FeMn$_{3}$Nb$_{2}$ (C2); r2SCAN meta-GGA; largest atom-resolved magnetic moment: 2.83 Bohr magnetons; magnetisation μ$_{0M}$: 0.00 T; magnitude of the spin polarisation P at the Fermi energy: 0.0 %; energy of the lowest non-ferromagnetic order relative to the ferromagnetic state: -40 meV per magnetic atom
Fe$_{3}$LiAs$_{2}$ (P4mm); r2SCAN meta-GGA; largest atom-resolved magnetic moment: 3.11 Bohr magnetons; magnetisation μ$_{0M}$: 0.19 T; magnitude of the spin polarisation P at the Fermi energy: 14 %; energy of the lowest non-ferromagnetic order relative to the ferromagnetic state: -27.4 meV per magnetic atom
Cr$_{4}$Er$_{2}$Li$_{2}$O$_{15}$ (P1); r2SCAN+U (remark: 4f moments left out; the magnetic order is undecided); largest atom-resolved magnetic moment: 0.79 Bohr magnetons; magnetisation μ$_{0M}$: 0.07 T; energy of the lowest non-ferromagnetic order relative to the ferromagnetic state: 0.0 meV per magnetic atom
Cs2MnF5 (P4/mmm); r2SCAN+U+rVV10; largest atom-resolved magnetic moment: 3.28 Bohr magnetons; magnetisation μ$_{0M}$: 0.00 T; energy of the lowest non-ferromagnetic order relative to the ferromagnetic state: -40 meV per magnetic atom
Co$_{3}$Sr$_{3}$O$_{8}$ (P$\bar{3}$); r2SCAN meta-GGA; largest atom-resolved magnetic moment: 2.80 Bohr magnetons; magnetisation μ$_{0M}$: 0.44 T; energy of the lowest non-ferromagnetic order relative to the ferromagnetic state: -31 meV per magnetic atom
FeSI (I2$_{1}$2$_{1}$2$_{1}$); r2SCAN+rVV10; largest atom-resolved magnetic moment: 3.32 Bohr magnetons; magnetisation μ$_{0M}$: 0.00 T; energy of the lowest non-ferromagnetic order relative to the ferromagnetic state: -523 meV per magnetic atom
PdFeCu$_{3}$O$_{8}$ (Cm); r2SCAN meta-GGA; largest atom-resolved magnetic moment: 2.10 Bohr magnetons; magnetisation μ$_{0M}$: 0.00 T; energy of the lowest non-ferromagnetic order relative to the ferromagnetic state: -37 meV per magnetic atom
VFeCsO$_{4}$ (C2); r2SCAN+U; largest atom-resolved magnetic moment: 3.28 Bohr magnetons; magnetisation μ$_{0M}$: 0.00 T; energy of the lowest non-ferromagnetic order relative to the ferromagnetic state: -5 meV per magnetic atom
ZrEuSiO$_{5}$ (C2/c); r2SCAN+rVV10 (remark: the magnetic order is undecided); largest atom-resolved magnetic moment: 6.63 Bohr magnetons; magnetisation μ$_{0M}$: 0.77 T; energy of the lowest non-ferromagnetic order relative to the ferromagnetic state: 0.0 meV per magnetic atom
KMnCrTe2 (Cccm); r2SCAN meta-GGA; largest atom-resolved magnetic moment: 4.17 Bohr magnetons; magnetisation μ$_{0M}$: 0.00 T; energy of the lowest non-ferromagnetic order relative to the ferromagnetic state: -405 meV per magnetic atom
Fe$_{3}$O$_{5}$H (Cm); r2SCAN meta-GGA; largest atom-resolved magnetic moment: 3.83 Bohr magnetons; magnetisation μ$_{0M}$: 0.00 T; energy of the lowest non-ferromagnetic order relative to the ferromagnetic state: -373 meV per magnetic atom
Mo$_{3}$U$_{2}$Si$_{4}$ (P2$_{1}$/c); DFT (PBEsol); largest atom-resolved magnetic moment: 1.29 Bohr magnetons; magnetisation μ$_{0M}$: 0.24 T; magnitude of the spin polarisation P at the Fermi energy: 35 %; energy of the lowest non-ferromagnetic order relative to the ferromagnetic state: 5 meV per magnetic atom
Ni$_{3}$NaO$_{4}$ (Immm); r2SCAN+U; largest atom-resolved magnetic moment: 1.67 Bohr magnetons; magnetisation μ$_{0M}$: 0.16 T; magnitude of the spin polarisation P at the Fermi energy: 100 %; energy of the lowest non-ferromagnetic order relative to the ferromagnetic state: -65 meV per magnetic atom
MoWCl$_{6}$ (F222); r2SCAN+U+rVV10; largest atom-resolved magnetic moment: 2.13 Bohr magnetons; magnetisation μ$_{0M}$: 0.00 T; energy of the lowest non-ferromagnetic order relative to the ferromagnetic state: -30 meV per magnetic atom
Fe(OH)Cl$_{2}$·H$_{2}$O (P2$_{1}$); r2SCAN+rVV10; largest atom-resolved magnetic moment: 3.82 Bohr magnetons; magnetisation μ$_{0M}$: 0.00 T; energy of the lowest non-ferromagnetic order relative to the ferromagnetic state: -39 meV per magnetic atom
titanium(III) oxyfluoride (P4/mmm); r2SCAN meta-GGA (remark: the magnetic order is undecided); largest atom-resolved magnetic moment: 0.22 Bohr magnetons; magnetisation μ$_{0M}$: 0.00 T; magnitude of the spin polarisation P at the Fermi energy: 0.0 %; energy of the lowest non-ferromagnetic order relative to the ferromagnetic state: -3 meV per magnetic atom